Computed values

When Y5IrS4 (I4/mmm) is calculated with r2SCAN meta-GGA, the CIE L* is 60, the a* is 13, the color parameter b* is -6 and the C* (CIELAB color) is 14.
When Nb6CrRu (I4/mmm) is calculated with r2SCAN meta-GGA, the bulk modulus B is 203 GPa.
When LaNiRhP2 (P4/nmm) is calculated with r2SCAN meta-GGA, the plasma energy is 2.31 eV, the rms band velocity at the Fermi level is 3.43 ×10⁵ m/s, the ρλ is 38.5 ×10⁻¹⁶ Ω m², the smallest intraband plasma frequency is 2.21 eV, the maximum Drude plasma frequency is 2.36 eV and the best-axis ρλ is 35.3 ×10⁻¹⁶ Ω m².
We ran r2SCAN+U shifted to the HSE06 gap on InMoO4 (C2/c) and found that its theoretical absorption onset relative to the band gap is 0.39 eV, its lowest photon energy with direct absorption coefficient α_dir ≥ 10 μm⁻¹ is 3.39 eV, its direct-transition absorption coefficient α(589 nm) is 0.54 per μm and its theoretical maximum power conversion efficiency of a 0.5 μm thick solar cell from direct absorption is 16.3 %.
We ran r2SCAN meta-GGA on Fe3RhPd4 (Pmma) and found that its atomic volume is 13.9 Å³ per atom.
When Y4SnBiN (Cmcm) is calculated with r2SCAN+rVV10, the net magnetization is 0.22 μ_B/atom.
When BaMgCu2 (P63/mmc) is calculated with r2SCAN meta-GGA, the plasma energy is 4.45 eV, the rms band velocity at the Fermi level is 5.68 ×10⁵ m/s, the ρλ is 15.5 ×10⁻¹⁶ Ω m², the smallest intraband plasma frequency is 3.40 eV, the maximum Drude plasma frequency is 4.89 eV and the best-axis ρλ is 13.4 ×10⁻¹⁶ Ω m².
When FeAu5 (P-62m) is calculated with r2SCAN meta-GGA, the average volume of iron atoms by Bader partitioning is 11.4 Å^3 and the average volume of gold atoms by Bader partitioning is 18.0 Å^3.
When BaSrMnS3 (Pnma) is calculated with r2SCAN+rVV10, the maximum spin moment within an atomic sphere is 4.08 μB and the energy change from the most favourable altermagnetic order to the most favourable competing order is -51 meV per magnetic atom.
We ran r2SCAN meta-GGA on BaPdGe2 (R-3m) (remark: metallic, and in good metals electrons carry most of the heat) and found that its electronic heat conductivity λ_e at 300 K by the Wiedemann–Franz–Lorenz law is 19 W m⁻¹ K⁻¹, its Pugh's ductility index (B/G) is 2.96, its speed of longitudinal sound waves is 3.80 km s⁻¹, its sound velocity v_T (shear mode) is 1.83 km s⁻¹, its average acoustic velocity is 2.06 km s⁻¹, its Debye temp. is 213 K and its minimal lattice thermal conductivity (k_min) is 0.50 W m⁻¹ K⁻¹.
We ran r2SCAN meta-GGA on Zr4Ni (P-1) and found that its real part of the dielectric function at 633 nm is -4.5 and its ε_2 at 633 nm is 25.
When C6H16N6O6 (P2_1/c) is calculated with r2SCAN+rVV10 shifted to the HSE06 gap, the static refractive index n(0) is 1.68, the high-frequency dielectric constant ε_∞ is 2.84, the n at 589 nm is 1.72, the long-wavelength birefringence is 0.329, the optical anisotropy Δn (589 nm) is 0.365 and the Abbe coefficient is 26.
When MgPt2Ga (I4/mmm) is calculated with r2SCAN meta-GGA, the formation energy from the elements is -0.80 eV atom⁻¹.
When Li2WO4-IV is calculated with r2SCAN meta-GGA, the r2SCAN band gap without spin-orbit coupling is 4.17 eV. Experiment gives Li2WO4 (R-3) an optical gap of 3.5 eV (indirect allowed Tauc fit, UV-Vis Kubelka-Munk Tauc plot).
When Ba6SrIr (C2/c) is calculated with r2SCAN meta-GGA, the bulk modulus B is 9 GPa.
When C8H16Cl2CuHg2N8 (P-1) is calculated with r2SCAN+rVV10, the formation energy from the elements is -0.11 eV atom⁻¹.